Calculated properties

| compound | symmetry | functional | result |
|---|---|---|---|
| roterbärite (BiCuPdSe3) | - | HSE06 | computed bandgap energy 1.00 eV |
| orthorhombic Ho5PdSb2 | Pnma, #62 | r2SCAN+rVV10 | electron occupation of the 5p subshell per antimony atom 3.8; DOS-weighted average of E − E_F over occupied Sb 5p states -3.25 eV |
| Cr4USe8 | R-3m | r2SCAN | μ_U 2.15 Bohr magnetons |
| tetragonal Bi3Ni18AsS16 | I4/mmm, #139 | r2SCAN | ρ × λ (worst axis) 64.6 ×10⁻¹⁶ Ω m² |
| rhombohedral Sc4Pd2CuAl | R-3m, #166 | r2SCAN | Sc 3d partial density of states at the Fermi level per eV per Sc atom 0.66; Pd 4d partial density of states at the Fermi level per eV per Pd atom 0.18; Cu 3d partial density of states at the Fermi level per eV per Cu atom 0.070; Al 3p partial density of states at the Fermi level per eV per Al atom 0.28 |
| tetragonal RhPt2Cu5 | I4/mmm, #139 | r2SCAN | reflectivity at 450 nm 59 %; reflectivity at 550 nm 62 %; reflectivity at 633 nm 68 %; reflectivity at 650 nm 68 % |
| tetragonal Mg8Zr | I4/mmm, #139 | r2SCAN | lightness in the CIE L*a*b* color space 89; color coordinate a* 0.00; CIELAB b* -2; chroma C* 2 |
| CaNb(PO4)2 | C2/m | r2SCAN | Bader partial charge averaged over Ca sites 1.70 e; Bader partial charge averaged over Nb sites 2.61 e; Bader partial charge averaged over P sites 3.88 e; Bader partial charge averaged over O sites -1.51 e |
| La4Ag3 | I4/mmm | r2SCAN | computed bandgap energy 0.00 eV |
| tetragonal KInI2 | P4/mmm, #123 | r2SCAN+rVV10 | volume per atom 41.8 Å^3/atom |
| orthorhombic CrCo5 | Amm2, #38 | r2SCAN | volume magnetization μ_0M 1.02 T; spin polarization at E_F -43 % |
| tetragonal LaPt2Ag2 | I4/mmm, #139 | r2SCAN | DOS at E_F with SOC 0.44 per eV per atom |
| cubic Ba3RhBi | Pm-3m, #221 | r2SCAN+rVV10 | computed bandgap energy 0.00 eV |
| cubic Ra2NiWO6 | Fm-3m, #225 | HSE06 | largest absolute integrated magnetization in any Ni atomic sphere 1.76 Bohr magnetons |
| Sc3SnSe2 | Immm | r2SCAN | density of states at the Fermi energy 0.37 per eV per atom |
| BaZnBe2(BO3)2F2 | P-3 | r2SCAN | absolute value of the nuclear quadrupole coupling constant of oxygen 3.59 MHz; frequency of the uppermost O NQR line 0.950 MHz; EFG V_zz (F) 4.70 ×10²¹ V/m²; η_Q(F) 0.00 |
| tetragonal MgInCrO4 | P4122, #91 | r2SCAN+U | Bader partial charge averaged over Mg sites 1.75 e; Bader partial charge averaged over In sites 1.93 e; Bader partial charge averaged over Cr sites 1.86 e; Bader partial charge averaged over O sites -1.38 e |
| cubic SmAg2In | Fm-3m, #225 | r2SCAN | ε″ (interband, 0.5 eV) 16; ε″ (interband, 0.75 eV) 26; ε″ (interband, 1 eV) 25; ε″ (interband, 1.25 eV) 20; ε″ (interband, 1.5 eV) 17; ε″ (interband, 2 eV) 22 |
| cubic Na8GeP4 | Fd-3m, #227 | r2SCAN | computed direct gap E_g^dir 0.68 eV |
| orthorhombic CaPbGa4O8 | Imm2, #44 | r2SCAN | ΔE_f -2.13 eV/atom |
| tetragonal ordered Ta0.5Nb0.5SiSb | P4mm, #99 | r2SCAN | elastic stiffness constant C11 265 GPa; elastic stiffness constant C12 83.9 GPa; elastic stiffness constant C13 83.4 GPa; elastic stiffness constant C33 271 GPa; elastic stiffness constant C44 108 GPa; elastic stiffness constant C66 133 GPa |
| orthorhombic Ba2ZnBi2 | Ibam, #72 | r2SCAN+rVV10 | effective electron mass in the b direction 0.44 m₀; electron mass parallel to the c-axis 1.1 m₀; m_e* along a 1.5 m₀ |
| orthorhombic Pd2GaBi | Pmmn, #59 | r2SCAN | DOS at E_F with SOC 0.40 per eV per atom |
| orthorhombic Sr2ZnSbAs | Cmc21, #36 | r2SCAN+rVV10 | EFG V_zz (Zn) -2.51 ×10²¹ V/m²; η_Q(Zn) 0.41; absolute value of the nuclear quadrupole coupling constant of zinc 7.42 MHz; frequency of the uppermost Zn NQR line 2.16 MHz; EFG V_zz (Sb) -22.8 ×10²¹ V/m²; η_Q(Sb) 0.68 |